Computed values

a-InGaZnO₄ obtained at a quenching rate of 3 K ps⁻¹, O atom (bonded to 1 Ga and 2 Zn; 3.83 Å from the defect) at interstitial H (charge -1; as a hydroxyl; nearest metals Zn at 2.5 Å, Ga at 2.7 Å, Ga at 2.8 Å, Zn at 2.8 Å and In at 2.9 Å); r²SCAN (remark: not checked against measurements; a learned potential made the glass; metals trap two of the electrons, and in HSE06 such forms are almost never as stable as charge +1; without the cell's charged background, about 0.2 eV higher per unit of positive charge; with the core hole its sign may differ); initial-state contribution to the O 1s binding energy shift from the average over O atoms in the defect-free film -0.28 eV; O 1s binding energy shift without final-state effects, relative to the same atom in the absence of the defect 0.16 eV